DFT results

When neutral antisite Ga on the Se sublattice (GaSe) (site 1 of 3) in ordered GaSe0.75S0.25 [P3m1] (relative to the pure elements, supercell of 32 atoms) is calculated with MACE-MPA-0+D3(BJ) (machine-learned potential), the energy of formation is 2.74 eV.